Simulation summary

We ran r²SCAN on CaAu2 (space group P6/mmm, No. 191) and found that its spectral extent of optical hyperbolicity is 0.48 eV and its mean imaginary part of the interband dielectric function from 800 to 2500 nm is 5.3.
When CaZn2In2 (space group I4/mmm) is calculated with r²SCAN, the spectral extent of optical hyperbolicity is 0.00 eV and the mean imaginary part of the interband dielectric function from 800 to 2500 nm is 15.
We ran r²SCAN on Mg2Au (space group Pnma) and found that its spectral extent of optical hyperbolicity is 0.00 eV and its mean imaginary part of the interband dielectric function from 800 to 2500 nm is 41.
We ran r²SCAN on Sr2Nb5O9 (space group P4/mmm) and found that its spectral extent of optical hyperbolicity is 0.48 eV and its mean imaginary part of the interband dielectric function from 800 to 2500 nm is 10.